First-principles data

crystal; system; method; remark; magnitude of the vacuum potential step across the slab [eV]
m-ZrO2 (-111) slab in vacuum (P21/c, 3 cation layers); with 4 H2O taken up on each face per 44 Å² cell; r2SCAN on r2SCAN+rVV10 geometries; "not checked against measurements; some molecules are loosely bound and turn easily; sensitive to the arrangement of H"; 0.05